Calculated properties

formula & space group & system & theory & result \\
\hline
PdGe2Te4 & R-3m & - & r2SCAN & magnetic moment 0.00 μ_B/atom \\
PbInCl7 & C2/m & (010) surface & r2SCAN+rVV10 & surface energy γ 0.20 J m-2 \\
RbNbB2O6 & Pmn2_1 & - & HSE06 & computed band-gap energy 4.83 eV \\
Si:Ga (N_Ga = 1×10¹⁵ cm⁻³, strain = +0.4%) & - & - & VASP (PBEsol) & impurity binding energy 41.7 meV; r.m.s. radius 2.59 nm; carrier freeze-out temperature 78.2 K \\
KBi2CuS4 & P2/m & element: Cu, temperature: 600, vacancies: 0 & PET-MAD corrected by r2SCAN, by classical dynamics & log₁₀ D*_Cu (600 K, perfect crystal, value or upper limit) -5.47 log₁₀ of cm²/s; log₁₀ σ_Cu (ionic, 600 K, perfect crystal, MD with DFT-corrected potential, value or upper limit) -1.01 S/cm; activation energy of copper self-diffusion in the defect-free crystal from molecular dynamics with a DFT-corrected interatomic potential 0.21 eV \\
ThRhSn & P-62m & (11-21) surface & PET-MAD & adsorption energy of intact N2 from a machine-learned potential, with geometries optimized by the same potential -0.74 eV \\
Ce3Ta2Si3 & P63/mcm & - & PBE & density 8.85 g/cm3; energy above the lowest-energy combination of other phases 143 meV per atom; E_coh 5.82 eV per atom; DOS(E_F) 1.85 per eV per atom \\
ThNi2B2C & I4/mmm & (112) surface, NM calculation & r2SCAN & work function 3.62 eV \\